Calculated properties

| Crystal | System | Functional | Remark | Result |
|---|---|---|---|---|
| monoclinic HfO2(-111) ALD starting surface with 2.3 terminal hydroxyls and 2.3 bridging hydroxyls (OH) per nm² | reaction O-H* + SiH3(NiPr2) → O-SiH3* + HNiPr2 (first ligand exchange), 1.31 nm² simulation cell | r2SCAN+rVV10 | - | zero-point correction to the adsorption energy before reaction 0.02 eV; zero-point correction to the reaction energy (from the separated reactants to the separated products) 0.04 eV |
| β-Si3N4(0001) with a NH2 coverage of 6.0 nm⁻² and a NH coverage of 6.0 nm⁻² | etch step (*N)2(*NH)Si(NH2) + HCl(g) → (*N)2(*NH)SiCl + NH3(g) (HCl replacing NH2), in-plane supercell area: 1.50 nm2 | r2SCAN+rVV10 | a proton is already shared or passed in the adsorbed state | zero-point correction to the adsorption energy before reaction 0.16 eV |
| fluorine-passivated Si(100)-2×1 surface with one fluorine atom on each dimer atom | etch step F2(g) → F (on a further Si) + F (on the site's own Sn and its neighbour Si), with the surface's Sn-Si parted (the first reaction of F2 near the Sn-Si back bond of (*Si)2(*SiF)SnF; Sn in place of the reacting Si atom), lateral cell size: 1.18 nm² | r2SCAN+rVV10 | - | zero-point correction to the adsorption energy before reaction 0.03 eV; zero-point correction to the reaction energy (from the separated reactants to the product) 0.06 eV |
| a-InGaZnO4 (6.9 OH/nm²) | reaction O-H* + SnBr4 → O-SnBr3* + HBr (first ligand exchange), computational cell spanning 1.16 nm^2 | r2SCAN+rVV10 | one patch of a glass that a learned potential made | zero-point correction to the adsorption energy before reaction 0.02 eV |
| β-ZrF4 (100) facet | ligand transfer F* + Zn(CH3)2 → CH3* + ZnF(CH3), which hands CH3 to a top Zr atom (originally bonded to 6 F), in-plane supercell area: 1.54 nm2 | r2SCAN+rVV10 | - | zero-point correction to the adsorption energy before reaction 0.07 eV; zero-point correction to the reaction energy (from the separated reactants to the separated products) -0.02 eV |
| bare (110) surface of InAs | etch step *In + *AsH2 + HF(g) → *In-F + AsH3(g) (HF turning AsH2 into AsH3; once the site has reacted with 2 HF), lateral cell size: 1.57 nm² | r2SCAN+rVV10 | - | zero-point correction to the adsorption energy before reaction 0.08 eV; zero-point correction to the reaction energy (from the separated reactants to the separated products) -0.05 eV |
| five-coordinate site of ScF3(100) | ligand transfer F* + TiCl4 → Cl* + TiFCl3, which hands Cl to a top Sc atom (originally bonded to 5 F; already with 2 Cl in place of as many F), in-plane supercell area: 1.62 nm2 | r2SCAN+rVV10 | - | zero-point correction to the adsorption energy before reaction 0.02 eV |
| (2×1)-reconstructed diamond(100), dimer atoms each terminated by one H | etch step (*C)2(*CH)CH + HCl(g) → (*C)2CHCl + *CH2 (HCl breaking the C-C dimer bond), lateral cell size: 1.01 nm² | r2SCAN+rVV10 | - | zero-point correction to the adsorption energy before reaction 0.01 eV; zero-point correction to the reaction energy (from the separated reactants to the product) 0.22 eV |
| 2×1-reconstructed Si0.5Ge0.5(100) surface, one Cl per dimer atom | etch step (*Ge)2(*SiCl)GeCl + Cl(g) → Ge-Cl-Si, with the radical bridging the two atoms whose bond has parted (Cl• breaking the Ge-Si dimer bond, from the Ge side), before the step the site Ge has bonds of 2.16 (to Cl), 2.44 and 2.45 (to Ge) and 2.47 Å (to Si), 1.22 nm² slab cell | r2SCAN+rVV10 | one random arrangement of the alloy; without the halogen atom's spin-orbit coupling | zero-point correction to the adsorption energy before reaction 0.01 eV |
| bare GaP(110) surface | etch step *GaBr + HBr(g) → *GaBr-Br + H (on 1 P), where Br is shared with Ga (HBr splitting its H-Br bond; once the site has reacted with 1 HBr), in-plane supercell area: 1.25 nm2 | r2SCAN+rVV10 | - | zero-point correction to the adsorption energy before reaction 0.02 eV |
| α-cristobalite SiO2(101) surface with 4.9 single silanol groups/nm² | reaction O-AlMe(OiPr)* + N2H4 → O-Al(OiPr)(NHNH2)* + CH4 (co-reactant's ligand exchange; following O-H* + AlMe2(OiPr) → O-AlMe(OiPr)* + CH4; the grafted Al is bonded to one O and one OH of the surface), computational cell spanning 1.63 nm^2 | r2SCAN+rVV10 | includes a rearrangement of the surface | zero-point correction to the adsorption energy before reaction 0.10 eV |
| zinc-blende ZnS(110) with 2/3 ML molecular H2S and 1/3 ML dissociated H2S (SH + H), ML counted per top Zn | reaction S-H* + SiMe3(NMe2) → S-SiMe3* + HNMe2 (first ligand exchange), 1.22 nm² simulation cell | r2SCAN+rVV10 | a more strongly bound state lies off this path; the reference surface relaxed to a lower form | zero-point correction to the adsorption energy before reaction 0.01 eV |